Calculated properties

When gaseous SiH2BrI (name: bromoiodosilane) is calculated with PBE0-D3(BJ)//ωB97X-D3(BJ) (remark: not checked against measurements), the adiabatic electron affinity is 1.05 eV and the vertical detachment energy of the anion is 2.61 eV.
When L21 Pd2ScAl is calculated with RPBE + Boltzmann transport with electron-phonon scattering (remark: the same calculation in r2SCAN missed its lab check; the lattice has imaginary phonons at 295 K in one or more functionals), the electron-phonon resistivity ρe-ph at T = 295 K is 21.4 μΩ-cm and the electron mean free path at 295 K, ρλ/ρph is 4.59 nm.
When the initial uptake of (cyclopentadienyl)tris(dimethylamido)hafnium after the inhibitor trimethoxy(phenyl)silane (100 Pa; a full layer wherever it stays) on bare W(110) versus amorphous SiO2 with 4.1 OH per nm² (precursor at 10 Pa) is calculated with transition-state theory on r2SCAN+rVV10 (no better than guessing on published processes) (remark: this method missed its lab check on sticking probabilities; first steps on ideal surfaces, not a film's selectivity; one patch of a glass that a learned potential made; the slab has a lower form; this approach missed its lab check on selectivity; uptake on W(110) is rough), the log10 of the relative uptake rate on W(110) versus SiO2 at 150 °C is -5.9, the log10 of the relative uptake rate on W(110) versus SiO2 at 250 °C is -6.9 and the log10 of the relative uptake rate on W(110) versus SiO2 at 350 °C is -7.5.
We ran DFT (r2SCAN) on the carbon-nitrogen pair (C(Si)–N(Si)) in diamond cubic silicon (charge -1, C3v symmetry, local vibrational mode: the highest of 2, 2-fold degenerate) and found that its ¹²C→¹³C isotope shift of the harmonic frequency for the defect's C atom is -24.7 cm-1.
When the H_i-O_Ir defect pair (O off-center) in iridium (Ir) in No. 225 (108-atom host supercell, solutes separated by 5.18 Å, no host atom adjacent to both, 6 iridium atoms around H and 3 around O) is calculated with DFT (r2SCAN), the relaxation volume difference ΔΩ_rel (pair minus sum of isolated defects) is -0.1 Å^3, the largest displacement among the host lattice atoms is 0.10 Å, the QTAIM atomic charge q(H) is 0.01 e, the nearest H–Ir separation is 1.92 Å, the QTAIM atomic charge q(O) is -0.79 e and the nearest O–Ir separation is 2.00 Å.
When the gas-phase dissociative ionization e⁻ + YO(OH) → YO⁺ + OH + 2 e⁻ is calculated with r2SCAN-D4//ωB97X-D3(BJ) (remark: not checked against measurements), the 0 K thermochemical threshold energy is 10.61 eV.
We ran RPBE on W solute atom in the Σ9 (221)/[1-10] symmetric tilt GB of face-centred cubic Cu (solute concentration at the boundary of 1 atom/0.77 nm²) (remark: the same calculation in r2SCAN missed its lab check) and found that its solute segregation energy to the lowest-energy site from a substitutional site in bulk Cu (negative if bound) is -0.14 eV.
When a freestanding ZrO2 membrane with (001) faces and 12 cation layers, derived from the polar oIII polymorph (Pca2_1) (polar axis: c, adsorbates: none, face labels: as-cut polarization) is calculated with r2SCAN+rVV10 (remark: not checked against measurements; the film left that phase as it relaxed, and what it became depends on the search), the mean bond length in cation plane 7 from the P+ surface is 2.128 Å, the mean bond length in cation plane 8 from the P+ surface is 2.128 Å, the mean bond length in cation plane 9 from the P+ surface is 2.128 Å, the mean bond length in cation plane 10 from the P+ surface is 2.129 Å, the mean bond length in cation plane 11 from the P+ surface is 2.124 Å and the mean bond length in cation plane 12 from the P+ surface is 2.082 Å.
When B-doped Si (Fd-3m, 7.7×10²⁰ cm⁻³, 1.56 at.% substitutional B) (regular array of uncharged dopant atoms, r2SCAN-optimized cell of the undoped host, site point group -43m) is calculated with DFT (r2SCAN) (remark: not checked against measurements), the average bond length around B is 2.093 Å, the B offset from the regular lattice position is 0.00 Å and the ⟨dNN⟩ of the replaced atom in the pure host is 2.357 Å.
When a two-atom system of uncharged Ar and Te in free space (lowest electronic state found, relative to the separated-atom limit) is calculated with scalar-relativistic LDA (remark: not checked against measurements), the V(r = 3.25 Å) is -0.054 eV and the V(r = 3.5 Å) is -0.065 eV.
When Pt ad-cluster of 5 atoms on Ag(111) (best structure from the search, no reaction with the substrate) is calculated with RPBE (remark: the same calculation in r2SCAN+rVV10 missed its lab check; a larger cell may hold a lower, longer shape; rests on an intact structure that is metastable against reacting with the surface), the energy released per atom when isolated adatoms aggregate into the cluster (positive if exothermic) is 0.66 eV, the detachment energy of one atom to an isolated adatom is 1.07 eV, the formation energy per atom relative to the bulk metal is 0.98 eV, the mean adsorption energy per atom relative to free atoms (positive = exothermic) is 3.85 eV and the fragmentation energy into adsorbed clusters of 3 and 2 atoms is 1.33 eV.
When the gas-phase dissociative ionization e⁻ + ZrCl(NMe2)2 → Zr(NMe2)2 + Cl⁺ + 2 e⁻ is calculated with ωB97M-V//ωB97X-D3(BJ) (remark: not checked against measurements; a ground state's spin is unsure; spin-contaminated), the 0 K thermochemical threshold energy is 18.44 eV.
We ran DFT-PBEsol on In on Si's site in beta-Si3N4 in P63/m (charge -3, In relaxed off the site, like an interstitial beside a vacancy) (remark: its small supercell probably lowers the symmetry) and found that its shortest In–N distance among the neighbors of In and of its initial site is 2.21 Å, its stretching constant k(In–N) for the nearest N among atoms neighboring In or its starting site is 5.8 eV/Å², its indium–nitrogen separation (2nd–3rd closest N atoms neighbouring In or its initial position) is 2.31 Å, its In–N stretching force constant for the 2nd to 3rd nearest N atoms among the neighbors of In and of its initial site is 3.1 eV/Å², its distance r(In–N) to the 4th nearest N (counting atoms neighbouring In or its site before relaxation) is 3.75 Å and its k_stretch(In–N) for the 4th closest N to In among those adjacent to it or to its initial site is -0.4 eV/Å².
We ran r2SCAN+rVV10 on a wurtzite Al0.75Y0.25N(0001) film sandwiched between Ta-terminated TaN(111) electrodes under short-circuit conditions (8 cation layers, cation-ordered alloy with the minority species in zigzag chains, rocksalt-structured TaN strained into lattice match with the film, sharp-interface monodomain model, layers indexed from the interface at the tail of P) (remark: not checked against measurements; the electrode is strained by up to 7.8%; an electrode reconstructed) and found that its layer-projected DOS at the Fermi energy, cation layer 7 is 0.0027 per eV per cation and its layer-projected DOS at the Fermi energy, cation layer 8 is 0.0094 per eV per cation.
When a Ga atom (with a share of the trapped electrons; neighbours O at 1.83, 1.84 and 1.91 Å; nearest metal Ga at 2.45 Å; 1.44 Å from the defect) at an O vacancy (charge 0; the missing O was bonded to 1 In and 2 Ga; nearest metals Ga at 1.4 Å, Ga at 1.5 Å, In at 2.3 Å, In at 3.3 Å and In at 3.7 Å) in a-InGaZnO4 cooled at a rate of 270 × 10¹² K/s is calculated with DFT (r2SCAN) (remark: such values missed their lab check; a learned potential made the glass; includes a lasting rearrangement of the glass; the sign means little, as η is near 1), the ⁷¹Ga NMR quadrupolar coupling parameter C_Q is 17.7 MHz and the quadrupolar asymmetry parameter ηQ is 0.86.
When Mn at the Ru(0001)/Si-terminated 3C-SiC(111) coincidence interface (A = 0.76 nm² per solute, coincidence lattice of 4:3 surface meshes, azimuthal rotation 30°, SiC strained by 1.4% and 1.4%) is calculated with DFT-PBEsol (remark: the same calculation in r2SCAN missed its lab check; an idealized interface, with no sites tried inside the SiC; includes a transfer of charge that parted faces wouldn't have), the Δ(2γ_int) per solute atom in the Rice-Wang model, solute on the SiC fracture surface (negative = embrittling) is 0.32 eV.